Simulation summary

When Cu3GaTe4 [Pmn21] is calculated with DFT-HSE06, the theoretical band gap is 0.00 eV.

When Sc2Ru5AlSi2 [P4/mbm] is calculated with DFT-r2SCAN, the shear modulus is 94 GPa and the Young's modulus is 243 GPa.

We ran DFT-r2SCAN on the titanium aluminum oxide Ti$_6$Al$_2$O [Fm$\bar{3}$m, #225] and found that its energy of formation is -0.91 eV per atom.

When ZnMgSeS [P3m1, #156] is calculated with DFT-HSE06, the theoretical band gap is 3.13 eV.

When the copper manganese iron oxide Cu$_8$Mn$_7$FeO$_{16}$ [P$\bar{1}$, #2] is calculated with r2SCAN+U, the density is 5.42 g/cm³ and the energy above competing phases is 5 meV/atom.

When a (001) slab of neodymium cobalt antimonide Nd$_2$CoSb$_4$ [P$\bar{4}$m2, #115] is calculated with r2SCAN+rVV10, the surface energy is 1.00 J/m².

When rock-salt neodymium bismuthide (ion: Bi, by: vacancy, directions: 1) is calculated with r2SCAN+rVV10 (on a learned potential's structures, which DFT didn't relax again where its forces were small, with any size correction from that potential's own relaxations), the migration barrier for Bi by vacancies along the easiest path is 2.73 eV.

When NaBiCl$_4$ (sodium tetrachlorobismuthate) [P2/c, #13] is calculated with DFT-r2SCAN, the theoretical least direct gap is 3.95 eV.

When half-Heusler CoVSb is calculated with DFT-r2SCAN, the energy of formation is -0.18 eV per atom.

We ran DFT-r2SCAN on Mn$_3$Pd$_5$Sn$_2$ intermetallic [R$\bar{3}$m, #166] and found that its shear modulus is 29 GPa and its Young's modulus is 81 GPa.

We ran DFT-r2SCAN on Er$_2$Rh$_3$Ga$_5$ intermetallic [Ibam, #72] and found that its volume is 17.4 Å³ per atom.

When a (010) slab of zirconium niobium boride ZrNbB$_2$ [Amm2, #38] (slab: large) is calculated with RPBE, the adsorption energy of O by RPBE is -2.797 eV.

We ran r2SCAN+rVV10 on the silver vanadium sulfide Ag$_3$VS$_4$ [P$\bar{4}$3m, #215] and found that its volume is 26.0 Å³ per atom.

We ran DFT-r2SCAN on the bismuth gallium oxide BiGaO$_4$ [P2/c, #13] and found that its density is 8.28 g/cm³, its energy above competing phases is 64 meV/atom and its cohesive energy is 4.11 eV/atom.

When Ni3O4 [Cmmm] is calculated with r2SCAN+U+rVV10, the net moment is 0.00 μB per atom.

When the silver arsenide AgAs$_2$ [P2$_1$/c, #14] is calculated with DFT-HSE06, the theoretical band gap is 0.95 eV.

When Ta$_2$Ru$_3$ intermetallic [I4/mmm, #139] is calculated with DFT-r2SCAN, the density is 14.16 g/cm³, the energy above competing phases is 102 meV/atom, the cohesive energy is 7.24 eV/atom and the states at Fermi level is 0.51 per eV per atom.

We ran the study of a defect (r2SCAN+rVV10, against HSE06's band edges) on Sb on S's site in orthorhombic GeS [Pnma] and found that its defect's formation energy in mid-gap, under the growth that favours it is 1.06 eV.

We ran DFT-r2SCAN on Bi(N$_3$)$_3$ (bismuth triazide) [P$\bar{1}$, #2] and found that its electronic permittivity by r2SCAN is 4.35.

When the sodium indium sulfide NaInS$_2$ [Pna2$_1$, #33] is calculated with DFT-r2SCAN, the energy of the cheapest swap of two unlike atoms is 1.71 eV.

We ran DFT-r2SCAN on a (10$\bar{1}$7) slab of Cu$_4$Zn$_3$Ga$_2$ intermetallic [R$\bar{3}$m, #166] and found that its work function is 4.53 eV.

We ran HSE06, on the structure from r2SCAN+U, of the electrons alone, at long wavelengths on the calcium molybdenum oxide CaMoO$_3$ [Pnma, #62] and found that its birefringence is 0.527 and its refractive index is 2.670.

When Zr$_2$AgCd intermetallic [P4/mmm, #123] is calculated with DFT-r2SCAN, the density is 8.04 g/cm³, the energy above competing phases is 72 meV/atom, the cohesive energy is 3.89 eV/atom and the states at Fermi level is 0.76 per eV per atom.

When the cadmium indium telluride Cd$_3$In$_2$Te$_6$ [R3, #146] is calculated with r2SCAN+rVV10, the flatness of the equilibrium shape is 1 and the mean surface energy of the equilibrium shape is 0.44 J/m².

When the barium lutetium zinc oxide BaLu$_2$ZnO$_5$ [Pnma, #62] is calculated with DFT-r2SCAN, the density is 8.80 g/cm³, the energy above competing phases is 7 meV/atom and the cohesive energy is 6.07 eV/atom.

When the manganese aluminum germanide MnAl$_2$Ge [Cmcm, #63] is calculated with DFT-r2SCAN, the energy of formation is -0.09 eV per atom.

When a neutral Ga vacancy in Ti3GaC2 [P63/mmc] is calculated with DFT-r2SCAN, the change of the net moment by a vacancy is 0.00 μB.

We ran DFT-PBEsol on o-MAX AlMo$_2$TiC$_2$ and found that its density is 6.78 g/cm³, its energy above competing phases is -18 meV/atom and its states at Fermi level is 0.48 per eV per atom.

We ran DD-RSH-CAM with spin-orbit coupling on the rubidium silver telluride RbAg$_3$Te$_2$ [C2/m, #12] and found that its theoretical excess of the least direct gap over the band gap by DD-RSH-CAM is 0.01 eV.

When Fe$_7$Pt intermetallic [Im$\bar{3}$m, #229] is calculated with DFT-r2SCAN, the energy of formation is -0.12 eV per atom.

We ran DFT-HSE06 on Hg$_3$SeS$_2$ [Cc, #9] and found that its volume is 27.1 Å³ per atom.

When CuAlGeSe4 [I-4] is calculated with DFT-r2SCAN, the volume is 23.4 Å³ per atom.